{"formula": "bcc chromium metal", "case": "NM calculation", "xc": "r²SCAN", "density [g/cm³]": 7.63, "cohesive energy per atom [eV/atom]": 3.23, "density of states at the Fermi level [per eV per atom]": 0.585, "lab value": "Cr (Im-3m): cohesive energy = 4.12 eV per atom (298 K); Cr (bcc, Im-3m): density = 7.19 g/cm³ (293 K)"}
{"formula": "Ru3Al2B2", "sg": "Cmmm, orthorhombic", "xc": "r²SCAN", "density [g/cm³]": 8.08, "energy relative to competing phases [meV/atom]": 81, "cohesive energy per atom [eV/atom]": 6.01, "density of states at the Fermi level [per eV per atom]": 0.35}
{"formula": "NiCoPt2O6", "sg": "R3", "xc": "r2SCAN+U", "density [g/cm³]": 9.37, "energy relative to competing phases [meV/atom]": 34}
{"formula": "NaGd2O2F3", "sg": "R3m", "xc": "GGA-PBE", "density [g/cm³]": 6.07, "energy relative to competing phases [meV/atom]": 54, "cohesive energy per atom [eV/atom]": 5.74}
{"formula": "calcium cyanamide (CaCN2)", "sg": "P3_121, trigonal", "xc": "r²SCAN", "density [g/cm³]": 2.35, "energy relative to competing phases [meV/atom]": 136, "cohesive energy per atom [eV/atom]": 5.71, "lab value": "CaCN2 (R-3m): density = 2.29 g/cm³ (given as specific gravity)"}
{"formula": "perovskite scandium chromite", "xc": "GGA-PBE", "density [g/cm³]": 4.77, "energy relative to competing phases [meV/atom]": 39, "cohesive energy per atom [eV/atom]": 6.24}
{"formula": "SiH2Cl2", "sg": "Cmc21", "xc": "r2SCAN+D4", "density [g/cm³]": 1.51, "energy relative to competing phases [meV/atom]": 8}
{"formula": "CsV2OSe2", "sg": "P4/mmm, tetragonal", "xc": "r2SCAN+rVV10", "density [g/cm³]": 5.36, "energy relative to competing phases [meV/atom]": -107, "cohesive energy per atom [eV/atom]": 4.86, "density of states at the Fermi level [per eV per atom]": 0.25}
{"formula": "PtRuF8", "sg": "P-1, triclinic", "xc": "r²SCAN", "density [g/cm³]": 5.89, "energy relative to competing phases [meV/atom]": 51, "cohesive energy per atom [eV/atom]": 3.54}
{"formula": "CoFe3O6", "sg": "R3, rhombohedral", "xc": "r2SCAN+rVV10", "density [g/cm³]": 5.61, "energy relative to competing phases [meV/atom]": 42, "cohesive energy per atom [eV/atom]": 5.29}
{"formula": "MgOH3F3", "sg": "R3c", "xc": "GGA-PBE", "density [g/cm³]": 2.50, "energy relative to competing phases [meV/atom]": 56, "cohesive energy per atom [eV/atom]": 3.95}
{"formula": "NaCrBr3", "sg": "P2_1/c, monoclinic", "xc": "r2SCAN+rVV10", "density [g/cm³]": 4.20, "cohesive energy per atom [eV/atom]": 3.14}
{"formula": "AgPa(BO3)2", "sg": "R-3", "xc": "r²SCAN", "density [g/cm³]": 6.01, "energy relative to competing phases [meV/atom]": 54, "cohesive energy per atom [eV/atom]": 6.48}
{"formula": "Hg2NiPd3S6", "sg": "P-3m1, trigonal", "xc": "r2SCAN+rVV10", "density [g/cm³]": 7.48, "cohesive energy per atom [eV/atom]": 3.57, "density of states at the Fermi level [per eV per atom]": 0.143}
{"formula": "Tl2AuTaTe4", "sg": "I-42m, tetragonal", "xc": "r2SCAN+rVV10", "density [g/cm³]": 8.67, "energy relative to competing phases [meV/atom]": 38, "cohesive energy per atom [eV/atom]": 3.63}
{"formula": "LiMgMnTe3", "sg": "Cm, monoclinic", "xc": "r²SCAN", "density [g/cm³]": 4.10, "cohesive energy per atom [eV/atom]": 2.95, "density of states at the Fermi level [per eV per atom]": 0.401}
{"formula": "Ca3Mn2B10", "sg": "P2/m, monoclinic", "case": "NM calculation", "xc": "r²SCAN", "density [g/cm³]": 3.71, "cohesive energy per atom [eV/atom]": 5.23, "density of states at the Fermi level [per eV per atom]": 0.27}
{"formula": "iron diboride (FeB2)", "sg": "P6/mmm, hexagonal", "xc": "r²SCAN", "density [g/cm³]": 5.71, "cohesive energy per atom [eV/atom]": 5.62}
{"formula": "Rb3NbTe4", "sg": "I-43m, cubic", "xc": "r2SCAN+rVV10", "density [g/cm³]": 4.29, "energy relative to competing phases [meV/atom]": 42, "cohesive energy per atom [eV/atom]": 3.36}
{"formula": "VW2RuP4", "sg": "Pc, monoclinic", "case": "NM calculation", "xc": "r²SCAN", "density [g/cm³]": 9.57, "cohesive energy per atom [eV/atom]": 5.60, "density of states at the Fermi level [per eV per atom]": 0.511}
{"formula": "La2MnCrO6", "sg": "P21/c", "xc": "GGA-PBE", "density [g/cm³]": 6.60, "energy relative to competing phases [meV/atom]": 27, "cohesive energy per atom [eV/atom]": 6.19, "density of states at the Fermi level [per eV per atom]": 0.12}
{"formula": "RbCoMn3O8", "sg": "R3m, rhombohedral", "xc": "r2SCAN+rVV10", "density [g/cm³]": 3.92, "energy relative to competing phases [meV/atom]": 30, "cohesive energy per atom [eV/atom]": 4.97}
{"formula": "Fr4TlIBr4", "sg": "R3m, rhombohedral", "xc": "r2SCAN+rVV10", "density [g/cm³]": 6.33, "energy relative to competing phases [meV/atom]": 27}
{"formula": "CeZrV2Ge2", "sg": "P2_1/m, monoclinic", "xc": "GGA-PBE", "density [g/cm³]": 7.33, "energy relative to competing phases [meV/atom]": 42, "cohesive energy per atom [eV/atom]": 5.35, "density of states at the Fermi level [per eV per atom]": 1.04}